Simulation summary

Crystal  Space group  System  Theory  Result
Sb(1 0 0)  Pm$\bar{3}$m  terminated by Sb over Sb  r²SCAN+rVV10  displacement of surface antimony atoms away from the middle of the slab -0.06 Å
Ge$_{2}$SbTe$_{4}$(1 0 0)  C2/m  terminated by half a plane of Sb over 2 Te  r²SCAN+rVV10  displacement of surface antimony atoms away from the middle of the slab -0.35 Å
TiPt8  I4/mmm  (110) surface, ending in 3 Pt over TiPt2  r2SCAN  displacement of surface platinum atoms away from the middle of the slab -0.06 Å
BaCaAg$_{2}$Sb$_{2}$(10$\bar{1}$0)  P$\bar{3}$m1  terminated by AgSb over BaCa  r²SCAN+rVV10  displacement of surface silver atoms away from the middle of the slab -0.28 Å; displacement of surface antimony atoms away from the middle of the slab 0.02 Å
η-Ti$_{3}$N$_{2}$(01$\bar{1}$5)  -  terminated by Ti over N  r2SCAN  displacement of surface titanium atoms away from the middle of the slab -0.12 Å
LaRhF6  R-3  (01-12) surface, ending in F over 2 F  r2SCAN  displacement of surface fluorine atoms away from the middle of the slab -0.53 Å
Rh$_{5}$B$_{4}$(10$\bar{1}$0)  P6$_{3}$/mmc  terminated by Rh (out of Rh$_{3}$B$_{4}$) over 2 B (out of Rh$_{3}$B$_{4}$), half a plane of Rh, Rh$_{3}$B$_{2}$ (out of Rh$_{3}$B$_{4}$), Rh$_{2}$B$_{4}$ (out of Rh$_{3}$B$_{4}$) and 4 Rh  r2SCAN  displacement of surface rhodium atoms away from the middle of the slab -0.15 Å
LaCrSe$_{3}$(1 0 0)  Pnma  terminated by Se over La  r2SCAN  displacement of surface selenium atoms away from the middle of the slab 0.11 Å
BiMnVO$_{5}$(0 1 0)  P$\bar{1}$  terminated by O over V  r²SCAN+U  displacement of surface oxygen atoms away from the middle of the slab -0.24 Å
NaSr$_{3}$TaO$_{6}$(01$\bar{1}$2)  R$\bar{3}$c  terminated by half a plane of NaSr over O  r2SCAN  displacement of surface sodium atoms away from the middle of the slab 0.04 Å; displacement of surface strontium atoms away from the middle of the slab -0.32 Å
alpha-Cu$_{3}$V$_{2}$O$_{8}$(0 0 1)  -  terminated by O over O and Cu  r2SCAN  displacement of surface oxygen atoms away from the middle of the slab -0.07 Å
O3-NaTiS$_{2}$(0001)  R$\bar{3}$m  terminated by half a plane of Na over S  r2SCAN  displacement of surface sodium atoms away from the middle of the slab -0.33 Å